Computed values

originally adsorbate-free β-Si₃N₄(10-10) following uptake of 4.5 Cl atoms nm⁻², lateral cell area of 1.32 nm² by r²SCAN+rVV10 (remark: a rebuilt layer, which a real surface needn't reach) => E_vac(modified) − E_vac(unmodified), each relative to the potential deep in the slab 0.17 eV
bare m-ZrO₂(001) + 8.4 HCl(ads)/nm² in a rearranged geometry, lateral cell area of 1.07 nm² by rev-vdW-DF2//r²SCAN+rVV10 (remark: a rebuilt layer, which a real surface needn't reach) => E_vac(modified) − E_vac(unmodified), each relative to the potential deep in the slab 0.87 eV